{"formula": "bare monoclinic ZrO2(-111)", "case": "surface Zr atom (bonded to 6 O, and to O of the adsorbate; 1.4 Å below the adsorbate-free surface's top heavy atom) beside adsorbed atomic O, coverage 0.75 per nm²", "xc": "r2SCAN+rVV10", "shortest bond length Zr-O [Å]": 2.04, "longest bond length Zr-O [Å]": 2.26, "bond length Zr-O (to the adsorbate) [Å]": 2.21}